Computed values

* CuO [P4₂/mmc], ε_biax = +0.5% in the (001) plane: DFT-LDA lowest ω_opt(Γ) (< 0 if imaginary) 180.8 1/cm
* TiSnO₄ [Pnc2], uniaxial strain ∥ [010]: -0.8%: GGA-PBE lowest ω_opt(Γ) (< 0 if imaginary) 144.3 1/cm, ⟨ε∞⟩ 5.580, mean long-wavelength refractive index 2.362
* TiW2Al [Fm-3m]: MACE-MPA-0 (machine-learned potential) lowest ω_opt(Γ) (< 0 if imaginary) 69.09 1/cm
* Na₂SiBrI₅ [I4mm]: GGA-PBEsol lowest ω_opt(Γ) (< 0 if imaginary) -37.03 1/cm
* LiNbO₃ [R3m]: GGA-PBE lowest ω_opt(Γ) (< 0 if imaginary) 153.7 1/cm, ⟨ε∞⟩ 4.766; vs experimental value: LiNbO3 (R3c): electronic permittivity 4.5 (single crystal, at 1060 nm, square of refractive index at 1.06 um)
* NaInSTe [Pmm2]: PET-OMAD-S (machine-learned potential) lowest ω_opt(Γ) (< 0 if imaginary) -56.27 1/cm
* HfO2 [P42/nmc], at 3 GPa: DFT-LDA lowest ω_opt(Γ) (< 0 if imaginary) 112.8 1/cm
* ordered Ca₀.₅Sr₀.₅TiO₃ [P4/mmm]: rigid-ion Morse (force field) lowest ω_opt(Γ) (< 0 if imaginary) -69.94 1/cm
* half-Heusler MnCoTe: DFT-LDA lowest ω_opt(Γ) (< 0 if imaginary) 187.8 1/cm
* TaNb3C2N2 [R-3m]: MACE-MPA-0 (machine-learned potential) lowest ω_opt(Γ) (< 0 if imaginary) 20.86 1/cm
* ordered Hg₀.₅Zn₀.₅S₀.₂₅Te₀.₇₅ [Pm]: Stillinger-Weber (force field) lowest ω_opt(Γ) (< 0 if imaginary) 32.10 1/cm
* AuI [P42/ncm]: MACE-MPA-0+D3(BJ) (machine-learned potential) lowest ω_opt(Γ) (< 0 if imaginary) 15.53 1/cm